First-principles data

O-vacancy defect near the interface between HfO2 and GaN(0001), depth 3.7 Å in a-HfO2 from interface 1 with the Ga face (0001) of GaN, site with 3 Hf neighbours by HSE06 (remark: one site in one model; one charge is only metastable; the glass itself may hold the carrier; not converged with the cell's size; this method missed its lab check) → (+1/0) charge transition level above the VBM of GaN 4.07 eV, distance below the GaN CBM of the Fermi level at which charge states +1 and 0 have equal formation energy -0.86 eV, (+1/0) charge transition level above the VBM of amorphous HfO2 4.94 eV, trap depth below the conduction band of amorphous HfO2, +1/0 transition 0.62 eV
interfacial N dangling bond backed by three Ga, with F added, in Si3N4 on the polar faces of GaN, 1.0 Å inside GaN from interface 2, Si3N4/GaN on the (000-1) N face by TASK (remark: one site in one model; a lower structure may be missing; the passivant doesn't stay bonded at the defect; the defect moves or rebonds away from this site; its depth differs with its charge; the same calculation in HSE06 missed its lab check) → (-1/-2) charge transition level above the VBM of GaN 1.41 eV
V_O–F complex near the SiO2/polar GaN interface, 1.2 Å inside the a-SiO2 layer, measured from interface 1 with the Ga-face (0001) of GaN by r2SCAN (remark: one site in one model; one charge is only metastable; includes a wider rearrangement of the stack; the same calculation in HSE06 missed its lab check) → (+1/-1) charge transition level above the VBM of GaN 2.39 eV, (0/-1) charge transition level above the VBM of GaN 2.39 eV
C at the Ga site near the GaN(0001) interface with Al2O3 on top, 3.3 Å inside GaN from interface 1, Al2O3/GaN on the (0001) Ga face by HSE06 (remark: one site in one model; a metastable level; this method missed its lab check) → (+2/+1) charge transition level above the VBM of GaN 0.42 eV, (+1/0) charge transition level above the VBM of GaN 3.16 eV, (0/-1) charge transition level above the VBM of GaN 3.07 eV
interstitial H near the interface of Al2SiO5 on GaN(0001), 3.9 Å into the GaN from interface 1, the Ga face, (0001), of GaN against Al2SiO5, bonded to 1 N at charge +1, bonded to 3 Ga at charge -1 by TASK (remark: one site in one model; one charge is only metastable; the H stays a proton, with its electrons on the stack's own atoms; the same calculation in HSE06 missed its lab check) → (+1/0) charge transition level above the VBM of GaN 3.22 eV